Calculated properties

rhombohedral Zr4CN3 (R-3m) by SevenNet-0 (machine-learned potential) -> volume 12 Å³/atom